rev-vdW-DF2 gives the reaction RhCl(CO)2* → RhCl(CO)* + CO* on Al/Rh-terminated RhAl(110) precovered with 11.9 H per nm² (1.01 nm² cell) (remark: this method missed its lab check on clean surfaces' barriers; the saddle has no imaginary mode on a rigid slab) an E_a from the adsorbed reactant of 0.95 eV, an apparent activation energy relative to the gas-phase reactant of -2.06 eV and a transition-state energy relative to that on the clean surface, both referenced to the gas phase of 1.09 eV.
r2SCAN meta-GGA predicts that a Ga atom (neighbours O at 1.76, 1.78 and 1.80 Å; nearest metal Zn at 3.00 Å; 2.09 Å from the defect) at an O vacancy (charge +2; the missing O was bonded to 2 Ga and 1 Zn; nearest metals Ga at 2.1 Å, Zn at 2.6 Å, Zn at 3.0 Å, Ga at 3.3 Å and Zn at 3.4 Å) in Ga-Zn-O in the amorphous phase (Ga:Zn at. ratio 1:5) (remark: such values missed their lab check; a learned potential made the glass) has a ⁷¹Ga quadrupole coupling constant (C_Q) of 64.9 MHz and an EFG tensor asymmetry of 0.27.
DFT-LDA gives scandium-doped Hf0.25Zr0.75O2, antipolar orthorhombic phase (Pbca), 6.25% of cation sites doped, 1.56% of oxygen sites vacant as compensation (stress-free, one quasi-random Zr23Hf7Sc2O63 cell) (remark: not checked against measurements) a shortest edge length of the pseudo-cubic unit cell of 4.978 angstrom, an intermediate pseudocubic lattice constant of 5.035 angstrom and a longest pseudocubic lattice parameter of 5.193 angstrom.
LAK on r²SCAN geometries predicts that a Zn atom (bonded to 4 O; to 5 O without the defect; 3.70 Å from the defect) at an O vacancy with one H 3.3 Å away (charge -1; as H on metal; the missing O was bonded to 3 In and 1 Zn; the metals nearest to the vacant site are In at 1.7 Å, In at 2.1 Å, In at 2.5 Å, In at 2.7 Å and Zn at 3.7 Å) in amorphous In-Ga-Zn oxide (In:Ga:Zn = 3:1:2) (remark: such values missed their lab check; a learned potential made the glass; it may ionize in a larger cell; metals trap two of the electrons, and in HSE06 such forms are almost never as stable as charge +1) has a ⁶⁷Zn C_Q of -16.3 MHz.
HISS gives a complex of a C substitutional and a Pt substitutional in diamond cubic silicon (net spin 0 μB at charge 0 and 1 μB at charge -1) (remark: such values missed their lab check) an emission FWHM at 0 K for electron capture in charge state 0 of 0.12 eV and a 0 K emission peak width (FWHM) for capture of a VBM hole by the -1 charge state of 0.12 eV.
HSE06 on r²SCAN geometries predicts that a metal with a share of the trapped electrons at interstitial H (charge -1; with two electrons trapped on metals) in Ga2O3 with an amorphous structure (remark: such values missed their lab check; a learned potential made the glass; some sites may ionize in a larger cell; most sites include a lasting rearrangement of the glass) has a mean absolute ⁷¹Ga NQCC (C_Q) across 60 sites where that atom is Ga of 26.5 MHz, a ⁷¹Ga nuclear quadrupole coupling constant C_Q (smallest absolute value, 60 sites with Ga in that position) of 9.9 MHz, an absolute ⁷¹Ga C_Q (highest of 60 sites where that metal is Ga) of 47.7 MHz, a 1σ scatter in the magnitude of C_Q(⁷¹Ga) over 60 sites occupied by Ga of 6.5 MHz, a mean absolute ⁷¹Ga quadrupolar coupling constant C_Q for the 45 GaO_3 sites of 26.7 MHz and a mean absolute ⁷¹Ga quadrupolar coupling constant C_Q for the 14 GaO_4 sites of 24.1 MHz.
r²SCAN ΔSCF gives a complex of an Y-on-Al substitution and H in an interstitial position in α-aluminum oxide (space group R-3c, No. 167) (charge -1, atom: O with 3 Al at 1.82 to 1.93 Å and 1 Y at 2.10 Å, 2.1 Å from the defect) (remark: such values missed their lab check) an O 1s BE shift vs. pristine crystal of -0.87 eV, an initial-state component of the oxygen 1s XPS chemical shift, referenced to the defect-free host of -0.81 eV and a final-state term of the O 1s CLS (referenced to the defect-free bulk) of -0.06 eV.
HSE06 on r²SCAN geometries predicts that a Ga atom (with a share of the trapped electrons; neighbours O at 1.84, 1.94 and 1.95 Å; nearest metal Ga at 2.56 Å; 1.67 Å from the defect) at an O vacancy (charge 0; the missing O was bonded to 2 In and 2 Ga; nearest metals Ga at 1.5 Å, Ga at 1.7 Å, In at 2.5 Å, In at 2.7 Å and In at 3.6 Å) in In-Ga-O in the amorphous phase (In:Ga at. ratio 3:1) (remark: such values missed their lab check; a learned potential made the glass) has a ⁷¹Ga quadrupole coupling constant (C_Q) of -20.0 MHz and an EFG tensor asymmetry of 0.74.